DFT results

the aqueous cleavage of the Si-O bond of Si(OH)3-OGe(OH)3 (a cluster model of SiGe's oxide) by OH⁻ with N(CH3)4⁺ (3 further explicit waters, etchant at 1 mol/L, its parts already together, associative path) was studied in ωB97M-V/C-PCM//B3LYP-D4 (remark: this method missed its lab check), where its G$_{rel}$ of the reactant complex (RC) at 25 °C, with the infinitely separated reactants set to zero equals -39.0 kJ/mol, its activation free energy ΔG‡ from the isolated reactants to TS1 at 25 °C (H transfer with formation of the Si-O bond) equals 5.2 kJ/mol, its Gibbs energy of the addition intermediate at 25 °C measured from the isolated reactants equals -23.5 kJ/mol, its ΔG‡(TS2) with respect to the separated reactants for Si–O bond scission at 25 °C equals 4.6 kJ/mol and its free energy of the product complex with respect to the isolated reactants at 25 °C equals -20.2 kJ/mol.
Si–O bond cleavage in Si(OH)$_{3}$-OSi(OH)$_{3}$ (a cluster model of SiO$_{2}$) by HF in aqueous solution (2 additional explicit water molecules, 1 M etchant, associative mechanism) was studied in ωB97M-V/SMD//B3LYP-D4 (remark: this method missed its lab check), where its G$_{rel}$ of the reactant complex (RC) at 25 °C, with the infinitely separated reactants set to zero equals 13.1 kJ/mol, its activation free energy ΔG‡ from the isolated reactants to TS1 at 25 °C (H transfer with formation of the Si-F bond) equals 57.1 kJ/mol, its Gibbs free energy of the first intermediate (adduct) relative to the separated reactants at 25 °C equals 42.3 kJ/mol, its Gibbs free energy of the second intermediate (adduct) relative to the separated reactants at 25 °C equals 34.8 kJ/mol, its ΔG(separated reactants → Si-O cleavage TS3) at 25 °C equals 36.4 kJ/mol and its free energy of the product complex with respect to the isolated reactants at 25 °C equals 9.3 kJ/mol.
Within r2SCAN-D4/SMD//B3LYP-D4, Sc–N bond cleavage in ScF$_{2}$(H$_{2}$O)-NHSc(OH)$_{2}$(H$_{2}$O) (a cluster model of ScN) by H$_{3}$PO$_{4}$ in aqueous solution (plus 3 explicit H2O, etchant conc. 1 M, route beginning with attachment of the incoming group to the metal) (remark: this method missed its lab check; includes the metal's uptake of water; the metal may hold too few waters; forms with a further bridge, which can be much lower, were left out) is found to have a G$_{rel}$ of the reactant complex (RC) at 25 °C, with the infinitely separated reactants set to zero of -124.1 kJ/mol, a first transition-state free energy referenced to the reactants at infinite separation (scandium–oxygen bond formation, 25 °C) of -112.6 kJ/mol, a Gibbs free energy of the intermediate (bond intact, new non-water ligand on the metal) relative to the separated reactants at 25 °C of -149.0 kJ/mol, a ΔG‡ of the second TS (Sc–N scission with H transfer, 25 °C) measured from the separated reactants of -100.0 kJ/mol and a free energy of the product complex with respect to the isolated reactants at 25 °C of -199.7 kJ/mol.
the aqueous oxidation of the Ge-Si bond of GeH(SiH3)(OH)-SiH3 (a cluster model of SiGe) by H2SO5 (3 further explicit waters, etchant at 1 mol/L, its parts already together, one-step oxidation) was studied in r2SCAN-D4/SMD//B3LYP-D4 (remark: this method missed its lab check), where its G$_{rel}$ of the reactant complex (RC) at 25 °C, with the infinitely separated reactants set to zero equals 11.2 kJ/mol, its G$_{TS}$ − G$_{reactants}$ (separated reactants) for forming Ge-O and Si-O, breaking Ge-Si and O-O and transferring 3 H, at 25 °C equals 55.1 kJ/mol and its free energy of the product complex with respect to the isolated reactants at 25 °C equals -435.5 kJ/mol.
the aqueous cleavage of the In-O bond of [In(OH)3-OSi(OH)3]⁻ (a cluster model of a silicate of In) by HF2⁻ (3 further explicit waters, etchant at 1 mol/L, a path on which the metal first binds the new group) was studied in r2SCAN-D4/SMD//B3LYP-D4 (remark: this method missed its lab check; continuum solvation is poor at so high a charge; includes the metal's uptake of water; the metal may hold too few waters; forms with a further bridge, which can be much lower, were left out), where its G$_{rel}$ of the reactant complex (RC) at 25 °C, with the infinitely separated reactants set to zero equals -31.4 kJ/mol, its first transition-state free energy referenced to the reactants at infinite separation (indium–fluorine bond formation, 25 °C) equals -10.6 kJ/mol, its Gibbs energy change at 25 °C from the separated reactants to the first intermediate (bond uncleaved, metal bearing a new group other than water) equals -38.1 kJ/mol and its G(TS3) − G(separated reactants) at 25 °C for In–O bond breaking with 2 H transfers equals -30.0 kJ/mol.
Within PBE0-D3(BJ)/SMD//B3LYP-D4, Ge-O bond breaking by HF$_{2}$⁻(aq) in GeO$_{2}$ modeled as a Ge(OH)$_{3}$-OGe(OH)$_{3}$ cluster (no additional explicit waters, 1 M etchant, associative pathway) (remark: this method missed its lab check; with so few waters the separated reactants lie too high, so the etchant seems too reactive) is found to have a G$_{rel}$ of the reactant complex (RC) at 25 °C, with the infinitely separated reactants set to zero of -18.9 kJ/mol, a first transition-state free energy referenced to the reactants at infinite separation (germanium–fluorine bond formation, 25 °C) of 2.5 kJ/mol, a Gibbs energy of the addition intermediate at 25 °C measured from the isolated reactants of -9.8 kJ/mol and a free energy of the product complex with respect to the isolated reactants at 25 °C of -33.1 kJ/mol.
Within ωB97M-V/SMD//B3LYP-D4, the aqueous oxidation of the Si-Si bond of SiF3-SiH2SiH3 (a cluster model of silicon) by HO2⁻ (3 further explicit waters, etchant at 1 mol/L, multistep oxidation) (remark: this method missed its lab check) is found to have a G$_{rel}$ of the reactant complex (RC) at 25 °C, with the infinitely separated reactants set to zero of 15.8 kJ/mol, a Gibbs free energy of the first intermediate (adduct) relative to the separated reactants at 25 °C of -67.4 kJ/mol, a Gibbs free energy of TS2 (Si–O bond formation and 3 H transfers) relative to the separated reactants at 25 °C of -2.6 kJ/mol, a Gibbs free energy of the second intermediate (adduct) relative to the separated reactants at 25 °C of -38.0 kJ/mol, a ΔG(separated reactants → Si-O cleavage TS3) at 25 °C of -37.7 kJ/mol and an Int3 adduct free energy vs. free reactants (25 °C) of -62.1 kJ/mol.
Within ωB97M-V/SMD//B3LYP-D4, aqueous-phase oxidation of the Ge-Ge bond of GeH$_{2}$(OH)-GeH$_{3}$ (Ge cluster model) by PAA + HF (3 extra explicit H2O, preassociated etchant at 1 mol/L, multistep oxidation) (remark: this method missed its lab check) is found to have a G$_{rel}$ of the reactant complex (RC) at 25 °C, with the infinitely separated reactants set to zero of 19.6 kJ/mol, a first transition-state Gibbs energy referenced to infinitely separated reactants (germanium–oxygen bond formation and 2 hydrogen transfers, 25 °C) of 45.4 kJ/mol, a Gibbs energy of the addition intermediate at 25 °C measured from the isolated reactants of 22.0 kJ/mol and a free energy of the product complex with respect to the isolated reactants at 25 °C of -368.6 kJ/mol.
the aqueous oxidation of the Ge-Si bond of Ge(OH)2-Si on an edge of a ten-atom cage cut from silicon and capped with H, as on a (100) face, with Si elsewhere (a cluster model of SiGe) by peracetic acid (3 further explicit waters, etchant at 1 mol/L, multistep oxidation) was studied in ωB97M-V/C-PCM//B3LYP-D4 (remark: this method missed its lab check), where its G$_{rel}$ of the reactant complex (RC) at 25 °C, with the infinitely separated reactants set to zero equals 11.9 kJ/mol, its first transition-state free energy referenced to the reactants at infinite separation (silicon–oxygen bond formation, 25 °C) equals 104.7 kJ/mol, its Gibbs energy of the uncleaved intermediate referenced to infinitely separated reactants at 25 °C equals 78.3 kJ/mol, its Gibbs energy of the second transition state relative to the separated reactants (Ge-O forms, Ge-Si breaks and O-O breaks, 25 °C) equals 83.5 kJ/mol and its free energy of the product complex with respect to the isolated reactants at 25 °C equals -424.1 kJ/mol.
Within ωB97M-V/SMD//B3LYP-D4, titanium–oxygen bond rupture by H$_{2}$O$_{2}$ in water, with the oxygen–oxygen bond preserved, for the Ti(OSiH$_{3}$)$_{2}$(OH)–OSiH$_{3}$ cluster representing titanium silicate (plus 3 explicit H2O, etchant conc. 1 M, route beginning with attachment of the incoming group to the metal) (remark: this method missed its lab check; includes the metal's uptake of water; the metal may hold too few waters; forms with a further bridge, which can be much lower, were left out) is found to have a G$_{rel}$ of the reactant complex (RC) at 25 °C, with the infinitely separated reactants set to zero of 15.7 kJ/mol, a first transition-state free energy referenced to the reactants at infinite separation (titanium–oxygen bond formation, 25 °C) of 31.0 kJ/mol, a Gibbs energy change at 25 °C from the separated reactants to the first intermediate (bond uncleaved, metal bearing a new group other than water) of 26.6 kJ/mol, a free energy at 25 °C of the second activated complex (3 hydrogen transfers) relative to the sum of the individual reactant free energies of 44.8 kJ/mol, a ΔG(separated reactants → Int2) at 25 °C, with the bond still intact and a new ligand other than water on the metal of 0.0 kJ/mol and a ΔG‡ of TS3 (step with 2 H transfers) with respect to the separated reactants at 25 °C of 17.4 kJ/mol.
the aqueous oxidation of the Si-Si bond of Si(SiH3)3-SiH3 (a cluster model of silicon) by H2O2 with F⁻ (3 further explicit waters, etchant at 1 mol/L, its parts already together, multistep oxidation) was studied in ωB97M-V/C-PCM//B3LYP-D4 (remark: this method missed its lab check), where its G$_{rel}$ of the reactant complex (RC) at 25 °C, with the infinitely separated reactants set to zero equals 31.3 kJ/mol, its relative Gibbs free energy of the intermediate at 25 °C (bond broken and not replaced, separated reactants = 0) equals 35.8 kJ/mol, its Gibbs energy of the second transition state relative to the separated reactants (2 Si-O bonds form, O-O breaks and H transfer, 25 °C) equals 91.5 kJ/mol and its free energy of the product complex with respect to the isolated reactants at 25 °C equals -454.2 kJ/mol.
the aqueous cleavage of the Si-N bond of SiF2-NH in the ring SiF2NH(SiH2NH)3 (a cluster model of silicon nitride) by HF with H3O⁺ (3 further explicit waters, etchant at 1 mol/L, its parts already together, associative path) was studied in ωB97M-V/SMD//B3LYP-D4 (remark: this method missed its lab check), where its G$_{rel}$ of the reactant complex (RC) at 25 °C, with the infinitely separated reactants set to zero equals 19.2 kJ/mol, its first transition-state Gibbs energy referenced to infinitely separated reactants (silicon–fluorine bond formation and 2 hydrogen transfers, 25 °C) equals 33.1 kJ/mol, its Gibbs free energy of the first intermediate (adduct) relative to the separated reactants at 25 °C equals -4.4 kJ/mol, its Gibbs free energy of the second intermediate (adduct) relative to the separated reactants at 25 °C equals -24.5 kJ/mol and its free energy of the product complex with respect to the isolated reactants at 25 °C equals -80.5 kJ/mol.
Within r2SCAN-D4/SMD//B3LYP-D4, the aqueous cleavage of the Ta-O bond of TaO(OH)2-OTaO(OH)2 (a cluster model of Ta2O5) by F⁻ (4 further explicit waters, etchant at 1 mol/L, a path on which the metal first binds the new group) (remark: this method missed its lab check; includes the metal's uptake of water; the metal may hold too few waters; forms with a further bridge, which can be much lower, were left out) is found to have a G$_{rel}$ of the reactant complex (RC) at 25 °C, with the infinitely separated reactants set to zero of -93.3 kJ/mol, a first transition-state free energy referenced to the reactants at infinite separation (tantalum–fluorine bond formation, 25 °C) of -70.5 kJ/mol, a Gibbs energy change at 25 °C from the separated reactants to the first intermediate (bond uncleaved, metal bearing a new group other than water) of -126.6 kJ/mol, a free energy at 25 °C of the second activated complex (2 hydrogen transfers) relative to the sum of the individual reactant free energies of -83.4 kJ/mol, a ΔG(separated reactants → Int2) at 25 °C, with the bond still intact and a new ligand other than water on the metal of -112.8 kJ/mol and a ΔG(separated reactants → Ta-O cleavage TS3) at 25 °C of -71.2 kJ/mol.
the aqueous cleavage of the B-O bond of B(OH)F-OSi(OH)3 (a cluster model of borosilicate glass) by HO2⁻ (keeping its O-O bond) (3 additional explicit water molecules, 1 M etchant, associative mechanism) was studied in r2SCAN-D4/SMD//B3LYP-D4 (remark: this method missed its lab check), where its G$_{rel}$ of the reactant complex (RC) at 25 °C, with the infinitely separated reactants set to zero equals -29.7 kJ/mol, its activation free energy ΔG‡ from the isolated reactants to TS1 at 25 °C (H transfer with formation of the B-O bond) equals -17.7 kJ/mol, its Gibbs energy of the addition intermediate at 25 °C measured from the isolated reactants equals -75.5 kJ/mol, its ΔG‡(TS2) with respect to the separated reactants for B–O bond scission at 25 °C equals 2.3 kJ/mol and its free energy of the product complex with respect to the isolated reactants at 25 °C equals -59.7 kJ/mol.
neutral hydrolysis of the Si–C bond of the SiC or SiCO model cluster Si(OH)$_{3}$-CH$_{2}$Si(OH)$_{3}$ in water (3 additional explicit water molecules, pure water, associative mechanism) was studied in ωB97M-V/C-PCM//B3LYP-D4 (remark: this method missed its lab check), where its G$_{rel}$ of the reactant complex (RC) at 25 °C, with the infinitely separated reactants set to zero equals 8.8 kJ/mol, its Gibbs energy of the addition intermediate at 25 °C measured from the isolated reactants equals 110.0 kJ/mol, its Gibbs free energy of TS2 (Si–C bond cleavage with 3 H transfers) relative to the separated reactants at 25 °C equals 176.7 kJ/mol and its free energy of the product complex with respect to the isolated reactants at 25 °C equals -78.3 kJ/mol.
Within ωB97M-V/SMD//B3LYP-D4, bond-breaking attack by aqueous HF$_{2}$⁻, with NH$_{4}$⁺ present, on the Si–O bond of the low-k SiOCH model cluster Si(CH$_{3}$)(OH)$_{2}$–OSi(OH)$_{3}$ (reactants plus 3 explicit H2O, preformed etchant complex conc. 1 M, associative mechanism) (remark: this method missed its lab check) is found to have a G$_{rel}$ of the reactant complex (RC) at 25 °C, with the infinitely separated reactants set to zero of 2.3 kJ/mol, a first transition-state Gibbs energy referenced to infinitely separated reactants (silicon–fluorine bond formation and 2 hydrogen transfers, 25 °C) of 55.7 kJ/mol, a Gibbs free energy of the first intermediate (adduct) relative to the separated reactants at 25 °C of 26.3 kJ/mol, a Gibbs free energy of the second transition state (H transfer) relative to the separated reactants at 25 °C of 48.2 kJ/mol, a Gibbs free energy of the second intermediate (adduct) relative to the separated reactants at 25 °C of 41.7 kJ/mol and a free energy of the H-transfer transition state TS3 relative to the isolated reactants at 25 °C of 50.9 kJ/mol.